Calculations on orthorhombic-I ZrO₂ (No. 61) with r²SCAN shifted to the HSE06 gap yield an absorption threshold for vertical transitions at α = 1 μm⁻¹ of 5.25 eV, a computed blueshift of the absorption onset from the bandgap of 0.08 eV, an absorption threshold for vertical transitions at α = 10 μm⁻¹ of 5.97 eV, a coefficient of direct absorption for 589 nm light of 0.00 per μm and an ideal solar cell efficiency for a 0.5 μm thick absorber with direct absorption only of 0.0 %. Calculations on tetragonal Ca-La compound Ca₃La₅ (No. 123) with DFT-r2SCAN yield an enthalpy of formation of 0.00 eV/atom. With DFT-r2SCAN, we obtain for orthorhombic V-Mo-Ru compound V₆Mo₅Ru (No. 71) (remark: metallic, and in good metals electrons carry most of the heat) a B/G of 2.56, a longitudinal elastic wave velocity (vl) of 6.55 km/s, a S-wave velocity VS of 3.32 km/s, an average sound velocity of 3.72 km/s, a Debye characteristic temperature of 458 K and a minimum lattice thermal conductivity of 1.3 W/(m·K). With r²SCAN+U, we obtain for triclinic barium nickel cobalt fluoride (BaNiCo₂F₈) (No. 2) a distance between the nearest cobalt and fluorine atoms of 1.94 Å, a distance between the nearest nickel and fluorine atoms of 2.00 Å and a distance between the nearest barium and fluorine atoms of 2.57 Å. With DFT-r2SCAN, we obtain for hexagonal Zr-Ta compound ZrTa₂ (No. 194) a Re(ε) at 633 nm of 1.5 and an ε″(633 nm) of 30. With DFT-r2SCAN, we obtain for cubic barium hafnium tantalum oxide (Ba₂HfTaO₆) (No. 225) a rigidity modulus of 99.0 GPa, a Young modulus of 252 GPa, a Poisson's ratio of 0.27, a volumetric mass density of 8.59 g/cm^3, an incompressibility K of 183 GPa and a universal anisotropy factor AU of 0.25. With DFT-r2SCAN, we obtain for tetragonal lanthanum magnesium silicide (LaMgSi) (No. 139) a mean Bader charge on lanthanum atoms of 1.30 e, a mean Bader charge on magnesium atoms of 1.17 e and a mean Bader charge on silicon atoms of -2.38 e. With DFT-r2SCAN, we obtain for tetragonal Y-Rh-Zn compound YRh₂Zn (No. 123) a mean Bader charge on yttrium atoms of 1.60 e, a mean Bader charge on rhodium atoms of -0.88 e and a mean Bader charge on zinc atoms of 0.16 e. With DFT-r2SCAN, we obtain for cubic lead osmium oxide (Pb₄Os₆O₁₉) (No. 197) a density of states at the Fermi level with spin-orbit coupling of 0.23 per eV per atom. Calculations on Rh8SbTe2 (Immm) with DFT-r2SCAN yield a mean Bader basin volume V_Bader of Rh of 15.6 Å³, a mean Bader basin volume V_Bader of Sb of 15.5 Å³ and a mean Bader basin volume V_Bader of Te of 18.5 Å³. With DFT-r2SCAN, we obtain for monoclinic Sr-Mg-Cu compound SrMg₉Cu₃ (No. 12) a nearest-neighbour spacing d(Cu–Cu) of 2.74 Å, a distance between the nearest magnesium and copper atoms of 2.74 Å and a distance between the nearest strontium and magnesium atoms of 3.46 Å. Calculations on cubic ordered Mg₀.₂₅Hg₀.₇₅Te (No. 215) with DFT-r2SCAN yield a r²SCAN bandgap excluding SOC of 0.40 eV. Calculations on monoclinic potassium sodium thallium bromide (K₂NaTlBr₄) (No. 10) with r²SCAN+rVV10 yield a Br 4p-band center vs. VBM (occupied states) of -1.61 eV. With DFT-r2SCAN, we obtain for La3Al4Ge4 (C2/m) an ε2 at 0.5 eV excluding the intraband (Drude) term of 79, an ε2 at 0.75 eV excluding the intraband (Drude) term of 57, an ε2 at 1 eV excluding the intraband (Drude) term of 42, an ε2 at 1.25 eV excluding the intraband (Drude) term of 34, an ε2 at 1.5 eV excluding the intraband (Drude) term of 29 and an ε2 at 2 eV excluding the intraband (Drude) term of 17. With DFT-HSE06, we obtain for Ba2UMg2As4 (C2/m) a computed bandgap of 0.72 eV. Calculations on the 121Sb Mössbauer spectrum of hexagonal LiZnSb (P63mc) with DFT-r2SCAN yield an antimony isomer shift referenced to InSb of 1.29 mm/s, a quadrupole coupling eQV_zz at the Sb site of -1.10 mm/s, a Vzz(Sb) of 2.51 ×10²¹ V/m² and a quadrupole asymmetry parameter for antimony of 0.00.